Calculations on Pd on the Si site (Pd_Si) in 1T-silicon ditelluride (1 of 9 replaced) with HSE06 (remark: doubtful: it includes the strain energy of another functional's geometry) yield a substitutional energy of -1.76 eV.

With LDA, we obtain for neutral antisite Cu on the U sublattice (Cu_U) in CsUCuSe3 [Cmcm] (36-atom host supercell) a DOS within ~0.4 eV of EF of 0.860 states/eV per atom, a spin polarisation near the Fermi level of 89.64 %, a total magnetic moment per cell of 7 μ_B and a largest atomic spin magnetic moment of 1.696 μ_B.

Calculations on W5Mo [C2/m] with PET-OMat-S (machine-learned potential) yield a volume of 16.1 Å3/atom.

Calculations on a (110)-oriented V5WRu4 surface [P4/mmm] (8.5 Å thick layer) with LDA yield a WF of 4.65 eV.

Calculations on a neutral Rh-on-Fe antisite in BaFeRhP2 [I-4m2] (25-atom cell) with r2SCAN yield a mean radial shift ⟨Δr⟩ of the defect's first neighbours (negative if inward) of 0.118 Å and a maximum host-atom displacement of 0.130 Å.

With r2SCAN, we obtain for a (10-10) film of FePt2 (about 13 Å thick, with Mn for the outermost Fe) a DOS within ~0.2 eV of EF of 0.619 states/eV per atom, a spin polarisation near the Fermi level of -44.79 % and a largest atomic spin magnetic moment of 4.237 μ_B.

With MACE-MPA-0 (machine-learned potential), we obtain for Li substituting for Cu in Sr2Pt4CuAl3 [P-4m2] (1 in 4) a substitutional energy of -0.58 eV.

With PBEsol, we obtain for ordered Ta0.8Nb0.2N [Cm] a DOS within ~0.4 eV of EF of 0.093 states/eV per atom.

With revM06, we obtain for Ba2NiPtO6 [P3m1] (remark: doubtful: it includes the strain energy of another functional's geometry) an excess enthalpy over a mechanical mixture of P63mc BaNiO3 and P63mc BaPtO3 of 1.304 meV atom⁻¹.

Calculations on a (010)-oriented PuCoC2 surface [Amm2] (6.7 Å thick layer) with r2SCAN (remark: doubtful: it includes the strain energy of another functional's geometry) yield a surface energy σ of 2.32 J m⁻².

Calculations on a (100)-oriented La2Mn2O3Se2 surface [I4/mmm] (6.0 Å thick layer) with HSE06 (remark: not the ground state; doubtful: it includes the strain energy of another functional's geometry) yield a surface energy σ of 0.98 J m⁻².

With PBEsol, we obtain for Ta3NbFe4Co4Ga4 [P-43m] a volume of 12.6 Å3/atom.

With r2SCAN, we obtain for Ag2HgGeTe3S [P1] an electron effective mass of 0.06 m0.

Calculations on ZrTeSe4 [P2/m] with HSE06+D3(BJ) yield a calculated max. energy gap near EF of 1.165 eV and a calculated E_gap (HOMO-LUMO) of 1.165 eV.

Calculations on HfNb3C2N2 [Cm] with PBEsol yield a bulk elastic modulus of 308 GPa.

With HSE06, we obtain for ZrSn3O8 [Immm] an electron effective mass of 0.30 m0.

With r2SCAN+D3(BJ), we obtain for a sheet of Mo3S2Se3Te [Cm] (1 layer) a calculated direct gap Eg,dir of 1.583 eV.

With SCAN+rVV10, we obtain for the (110) surface of CsK2Sb [Fm-3m] (6.0 Å film) (remark: doubtful: it includes the strain energy of another functional's geometry) a surface energy σ of 0.28 J m⁻².

Calculations on Pt on the Rh site (Pt_Rh) in a sheet of RhAlCl6 (1 of 4 replaced) with r2SCAN+rVV10 yield a total magnetic moment per cell of 1 μ_B and a largest atomic spin magnetic moment of 0.538 μ_B.

With SCAN+rVV10, we obtain for Ta3WO6 [R3] (remark: doubtful: the cells may differ in a second way, such as a distortion that only some of them made, so their differences needn't come from the stated change) a DOS within ~0.4 eV of EF of 0.517 states/eV per atom.

With rev-vdW-DF2, we obtain for Br on the S site (Br_S) in Hf2TiSSe5 [P3m1] (1 of 4 replaced) (remark: doubtful: it includes the strain energy of another functional's geometry) a substitutional energy of 0.42 eV.

With HSE06, we obtain for P on the O site (P_O) in pyrite-type tin(IV) oxide (1 of 16 replaced) a calculated max. energy gap near EF of 1.150 eV and a calculated E_gap (HOMO-LUMO) of 0.000 eV. Experimentally, SnO2 (phase not stated) has a band gap of 3.5 eV (approximate value, undoped n-type).

Calculations on Pb2Ti3O8 [C2/m] with MACE-MPA-0 (machine-learned potential) (remark: without LO-TO splitting) yield a highest phonon wavenumber at q = 0 (without LO–TO splitting) of 651 cm-1.

Calculations on Bi2TeSeS [C2/m] with Hartree-Fock (remark: doubtful: it includes the strain energy of another functional's geometry) yield an excess enthalpy over a mechanical mixture of C2/m Bi2Te2S and C2/m Bi2Se2S of 0.235 meV atom⁻¹.